Computed values

wurtzite InSb (P63mc, hexagonal), copper interstitial / the study of a defect (r2SCAN+rVV10, against HSE06's band edges) / defect's formation energy in mid-gap, under the growth that favours it: 1.12 eV / interstitial's formation energy in mid-gap, from its element: 1.12 eV
ScHfRu2 (Fm-3m), (111) surface / r2SCAN+rVV10 / surface energy: 2.86 J/m2
Be2Ge2As3P (C2), Sb on Be's site / the study of a defect in HSE06 (with r2SCAN's lattice and size correction) / defect's deepest level by HSE06, from the nearer band edge: 0.54 eV
Ba8LaCr7F40 (P1, triclinic) / r2SCAN+U / formation energy: -3.69 eV/atom